DFT results

Task: estimate the r2SCAN+rVV10 result for RbSnP₂S₇ in C2.
Answer: mean atoms-in-molecules (AIM) charge on Rb 0.87 e, mean atoms-in-molecules (AIM) charge on Sn 1.39 e, mean atoms-in-molecules (AIM) charge on P 1.62 e and mean atoms-in-molecules (AIM) charge on S -0.78 e

Task: estimate the DFT (r2SCAN) result for PdCu₂Au₃In₃ in P6̄2m.
Answer: optical reflectivity R at 450 nm 60 %, optical reflectivity R at 550 nm 60 %, optical reflectivity R at 633 nm 77 % and optical reflectivity R at 650 nm 78 %

Task: estimate the DFT (r2SCAN) result for Ni₃Bi₂ in Ibam.
Answer: average volume of nickel atoms by Bader partitioning 12.6 Å3 and average volume of bismuth atoms by Bader partitioning 30.2 Å3

Task: estimate the DFT (r2SCAN) result for CdZn₃Se₄ in P4̄3m.
Answer: average volume of cadmium atoms by Bader partitioning 21.4 Å3, average volume of zinc atoms by Bader partitioning 15.0 Å3 and average volume of selenium atoms by Bader partitioning 31.8 Å3

Q: What does r2SCAN+U give for Ba₃NiGe₂O₈ in P3̄m1?
A: The K/G is 1.92, the speed of longitudinal sound waves is 5.29 km s⁻¹, the transverse elastic wave velocity vt is 2.94 km s⁻¹, the mean sound speed is 3.27 km s⁻¹, the ΘD is 396 K and the amorphous limit of the lattice thermal conductivity is 1.0 W/m-K.

Q: What does r2SCAN+U+rVV10 give for Tl₅CoCl₈ in I4̄m2?
A: The density-of-states mass of conduction electrons is 11 m_e, the 300 K effective density of conduction-band states NC is 9.1e+20 cm^-3, the CB1–CB2 separation within the CBM spin channel is 0.16 eV, the effective mass of holes is 3.4 m_e, the DOS effective mass m*_DOS (holes) is 7.7 m_e and the effective valence band density of states (300 K) is 5.3e+20 cm^-3.

Q: What does DFT (r2SCAN) give for SrY₂S₃ in P3̄m1?
A: The mean atomic volume is 22.9 Å^3/atom.

Task: estimate the DFT (r2SCAN) result for LaY₂Pd₉ in R3̄m.
Answer: ρ × λ (worst axis) 26.8 ×10⁻¹⁶ Ω m²

Q: What does DFT (r2SCAN) give for RaEuZr₂O₆ in P4/mmm?
A: The formation energy is -3.50 eV per atom.

Task: estimate the r2SCAN+U result for Cu₂V₆O₁₅ in P1̄.
Answer: unscreened plasma frequency 1.05 eV, root mean square (RMS) electron velocity on the Fermi surface 1.87 ×10⁵ m/s, ρλ 92.4 ×10⁻¹⁶ Ω m², minimum plasma frequency 0.22 eV, maximum plasma frequency 1.78 eV and ρλ along the most favorable axis 33.2 ×10⁻¹⁶ Ω m²

Q: What does DFT (r2SCAN) give for LaPt₃S₄ in Pm3̄n?
A: The elastic constant C11 is 176 GPa, the elastic constant C12 is 100 GPa and the elastic constant C44 is 42.5 GPa.

Q: What does DFT (r2SCAN) give for Rh2TiIn in Fm-3m?
A: The N(EF) is 0.84 per eV per atom.

Q: What does DFT (r2SCAN) give for CsBiF₄ in Cmcm?
A: The modulus of the bismuth nuclear quadrupole coupling e²Qq/h is 234 MHz and the highest nuclear quadrupole resonance frequency of bismuth is 38.2 MHz.

Q: What does r2SCAN+U give for CeAc(BO₃)₂ in C2/c?
A: The μ0M is 0.087 T.

Task: estimate the DFT (r2SCAN) result for LiCeAgSe₃ in P2₁/m.
Answer: effective mass of electrons at an angle of 5° to [101] 31 m_e and me*[010] 34 m_e

Q: What does DFT (r2SCAN) give for SrPdAs in P63/mmc?
A: The unscreened intraband plasma energy is 4.65 eV, the minimum principal-axis bare plasma energy ħω_p,min is 1.09 eV, the first (lowest) plasmon energy is 1.72 eV, the transparency window width above the plasmon energy is 0.00 eV, the solar absorptivity of the opaque material is 49 % and the visible transmittance T_vis at a film thickness of 10 nm is 46 %.